[r2SCAN+rVV10] orthorhombic Sb1 Se3 Y4 in Cmmm: formation energy per atom = -1.9 eV/atom
[r2SCAN meta-GGA] orthorhombic Co4 In9 Sc11 in Cmmm: formation energy per atom = -0.5 eV/atom
[r2SCAN meta-GGA] tetragonal Al8 In1 in I4/mmm: formation energy per atom = 0.1 eV/atom
[r2SCAN meta-GGA] Sc4Si3 in I-43d: formation energy per atom = -0.8 eV/atom
[r2SCAN meta-GGA] tetragonal Ag1 Cr2 O8 Y1 in I-4m2: formation energy per atom = -2.1 eV/atom
[r2SCAN meta-GGA] rhombohedral Al3 Si1 Sr2 in R-3m: formation energy per atom = -0.3 eV/atom
[r2SCAN+rVV10] tetragonal C₁₀H₆Cl₆N₂Zn in P-4b2: formation energy per atom = -0.2 eV/atom
[r2SCAN+U] Sr7CaCoFe7O24 in R3m: formation energy per atom = -2.2 eV/atom
[r2SCAN meta-GGA] BaPt2Sn2 in P4/nmm: formation energy per atom = -0.9 eV/atom
[r2SCAN meta-GGA] PdSi2 in Cmce: formation energy per atom = -0.1 eV/atom
[r2SCAN meta-GGA] monoclinic Ga1 Na1 O5 U1 in C2/c: formation energy per atom = -2.7 eV/atom
[r2SCAN meta-GGA] tetragonal Ba3 N2 O1 Zn1 in P4/mmm: formation energy per atom = -1.2 eV/atom
[r2SCAN meta-GGA] tetragonal Cd16 K3 in P4/nnc: formation energy per atom = -0.1 eV/atom
[r2SCAN meta-GGA] orthorhombic Al1 Ca3 Ni3 in Cmcm: formation energy per atom = -0.2 eV/atom
[r2SCAN meta-GGA] orthorhombic Ca2 Si4 Y1 Zn4 in Immm: formation energy per atom = -0.5 eV/atom
[r2SCAN+rVV10] K2U2VSe6 in C2/m: formation energy per atom = -1.5 eV/atom
[r2SCAN meta-GGA] tetragonal Al1 Sb3 Zr2 in P-4m2: formation energy per atom = -0.6 eV/atom
[r2SCAN meta-GGA] orthorhombic Mg1 N2 Th1 in Pnma: formation energy per atom = -1.5 eV/atom
[r2SCAN+rVV10] orthorhombic I3 Rb1 in Pnma: formation energy per atom = -0.9 eV/atom; vs lab value: formation enthalpy = -345 kJ/mol (orthorhombic)
[r2SCAN meta-GGA] orthorhombic Al1 Ba4 Zn3 in Pmm2: formation energy per atom = -0.2 eV/atom
[r2SCAN+U] rhombohedral K2 Mn1 O12 U3 in R-3m: formation energy per atom = -2.8 eV/atom
[r2SCAN meta-GGA] Cs3NpF6 in C2/m: formation energy per atom = -3.4 eV/atom
[r2SCAN meta-GGA] tetragonal Al1 Au4 Cu2 in I4/mmm: formation energy per atom = -0.2 eV/atom
[r2SCAN+rVV10] rhombohedral Bi1 Fr1 Te2 in R-3m: formation energy per atom = -0.7 eV/atom
[r2SCAN+U] monoclinic Cu3 Mn1 O16 P4 in Pm: formation energy per atom = -1.8 eV/atom
[r2SCAN meta-GGA] tetragonal Ge1 Ni12 Sn3 in P4/mmm: formation energy per atom = -0.2 eV/atom
[r2SCAN meta-GGA] orthorhombic Hf1 Sn1 Ti2 in Cmcm: formation energy per atom = -0.3 eV/atom
[r2SCAN meta-GGA] MnInZrSe3 in Cmcm: formation energy per atom = -1.0 eV/atom
[r2SCAN+U] monoclinic Cr1 Nb1 O4 in C2/m: formation energy per atom = -2.7 eV/atom
[r2SCAN meta-GGA] Co3RuS8 in R-3: formation energy per atom = -0.5 eV/atom
[r2SCAN+rVV10] RbPrHgSe3 in Cmcm: formation energy per atom = -1.4 eV/atom
[r2SCAN meta-GGA] orthorhombic Al2 Au3 Cu3 in Pmmm: formation energy per atom = -0.2 eV/atom